Simulation summary

Hg2GeTe4 [I-42m] by PBEsol → bulk modulus 25 GPa
RhGe2 [Pnnm] by PBEsol → bulk modulus 139 GPa
SrLa2Se2F4 [I4/mmm] by SevenNet-0+D3(BJ) (machine-learned potential) → bulk modulus 64 GPa
ZnNi2Ga [P4/mmm] by PET-OMat-S (machine-learned potential) → bulk modulus 152 GPa
B3As2N [Cmc21] by PBEsol → bulk modulus 187 GPa
Ca3Ti2O7 [I4/mmm] by PBEsol → bulk modulus 163 GPa
Cs4Zn4As3P [Imm2] by MACE-MPA-0 (machine-learned potential) → bulk modulus 28 GPa
CdGa4P4S [R3m] by PET-MAD-S 1.6 (machine-learned potential) → bulk modulus 74 GPa